a-Ta2O5 (4.7 OH/nm²), etch step *Ta + *OH + HF(g) → *Ta-F + H2O(g) (HF turning OH into H2O), at a site with one Ta that starts bonded to O at 1.88, O at 1.93, O at 1.98, O at 2.01, O at 2.02 and O at 2.14 Å, 1.27 nm² cell by r²SCAN+rVV10 (remark: one patch of a glass that a learned potential made; the saddle covers only a later part of the step; the surface is metastable, as it has a lower form) => Ta-F distance at the transition state (a bond that the reaction forms) 2.62 Å, O-H distance at the transition state (a bond that the reaction forms) 1.20 Å, F-H distance at the transition state (a bond that the reaction breaks) 1.12 Å, O-Ta distance at the transition state (a bond that the reaction breaks) 2.08 Å